| crystal | symmetry | case | method | DOS near E_F (about ±0.4 eV) [states/eV per atom] |
|---|---|---|---|---|
| In4NPAs2 | R3m | neutral P vacancy, 32-atom cell | DFT (PBEsol) | 0.160 |